r²SCAN run on trigonal ditantalum nitride (P-31m), Cl at an interstitial site (Cl_i), minimum-energy configuration, Cl_N plus kicked-out N, Cl coordination 6 Ta + 1 N, off-lattice host N finished: ħω_min of the three Cl normal modes (frozen host) = 43 meV, ħω_2 of Cl in the frozen host (ω_1 ≤ ω_2 ≤ ω_3) = 43 meV, energy of the highest of the three local vibrational modes of Cl in a frozen host lattice = 46 meV
r²SCAN run on cubic ruthenium aluminide (Pm-3m), Cl_i diffusion, at the highest-energy saddle point for 3D diffusion, Cl coordinated by 3 Al and 2 Ru finished: lower local-mode energy ħω_⊥ of chlorine transverse to the path (frozen host) = 50 meV, ħω of Cl (stiffer of two modes perpendicular to the path, fixed host) = 55 meV
r²SCAN run on cubic molybdenum (Im-3m), Cl at an interstitial site (Cl_i), other low-energy Cl position, CN = 6 (Mo), 1.58 Å to the nearest regular Mo lattice site finished: ħω_min of the three Cl normal modes (frozen host) = 35 meV, ħω_2 of Cl in the frozen host (ω_1 ≤ ω_2 ≤ ω_3) = 35 meV, energy of the highest of the three local vibrational modes of Cl in a frozen host lattice = 68 meV
r²SCAN run on cubic tantalum carbide (Fm-3m), bound Cl–vacancy pair, with the vacancy on the Ta site,, 5 Ta and 9 C around the Cl atom, C of the host moved out of lattice position finished: ħω_min of the three Cl normal modes (frozen host) = 28 meV, ħω_2 of Cl in the frozen host (ω_1 ≤ ω_2 ≤ ω_3) = 43 meV, energy of the highest of the three local vibrational modes of Cl in a frozen host lattice = 43 meV
r²SCAN run on cubic rhodium aluminide (Pm-3m), Cl_i diffusion, at the highest-energy saddle point for 3D diffusion, Cl coordinated by 4 Al and 2 Rh finished: lower local-mode energy ħω_⊥ of chlorine transverse to the path (frozen host) = 47 meV, ħω of Cl (stiffer of two modes perpendicular to the path, fixed host) = 61 meV
r²SCAN run on W (Im-3m), interstitial Cl, most stable site, Cl next to 4 W finished: ħω_min of the three Cl normal modes (frozen host) = 42 meV, ħω_2 of Cl in the frozen host (ω_1 ≤ ω_2 ≤ ω_3) = 66 meV, energy of the highest of the three local vibrational modes of Cl in a frozen host lattice = 66 meV
r²SCAN run on cubic tantalum (Im-3m), Cl_i diffusion, at the highest-energy saddle point for 3D diffusion, Cl coordinated by 8 Ta finished: lower local-mode energy ħω_⊥ of chlorine transverse to the path (frozen host) = 52 meV, ħω of Cl (stiffer of two modes perpendicular to the path, fixed host) = 52 meV
r²SCAN run on Ru2Al3 (I4/mmm), Cl trapped at a vacancy of Al, the lowest of the inequivalent Al sites, Cl next to 4 Ru and 5 Al finished: ħω_min of the three Cl normal modes (frozen host) = 36 meV, ħω_2 of Cl in the frozen host (ω_1 ≤ ω_2 ≤ ω_3) = 39 meV, energy of the highest of the three local vibrational modes of Cl in a frozen host lattice = 39 meV
r²SCAN run on tetragonal copper dialuminide (I4/mcm), Cl at an interstitial site (Cl_i), energetically preferred site, Cl with 4 neighboring Al finished: ħω_min of the three Cl normal modes (frozen host) = 24 meV, ħω_2 of Cl in the frozen host (ω_1 ≤ ω_2 ≤ ω_3) = 31 meV, energy of the highest of the three local vibrational modes of Cl in a frozen host lattice = 31 meV
r²SCAN run on AuAl2 (Fm-3m), Cl trapped at a vacancy of Au, Cl next to 8 Al (remark: it has a very soft mode at the vacancy, so its vibrations are rough) finished: ħω_min of the three Cl normal modes (frozen host) = 6 meV, ħω_2 of Cl in the frozen host (ω_1 ≤ ω_2 ≤ ω_3) = 7 meV, energy of the highest of the three local vibrational modes of Cl in a frozen host lattice = 10 meV
r²SCAN run on orthorhombic titanium disilicide (Fddd), bound Cl–vacancy pair, with the vacancy on the Ti site,, Cl coordination: 4 Ti + 6 Si, one Si atom shifted from Si site to Ti site finished: ħω_min of the three Cl normal modes (frozen host) = 26 meV, ħω_2 of Cl in the frozen host (ω_1 ≤ ω_2 ≤ ω_3) = 28 meV, energy of the highest of the three local vibrational modes of Cl in a frozen host lattice = 32 meV
r²SCAN run on cubic nickel monoaluminide (Pm-3m), Cl_i diffusion, at the highest-energy saddle point for 3D diffusion, Cl coordinated by 2 Ni and 3 Al finished: lower local-mode energy ħω_⊥ of chlorine transverse to the path (frozen host) = 49 meV, ħω of Cl (stiffer of two modes perpendicular to the path, fixed host) = 50 meV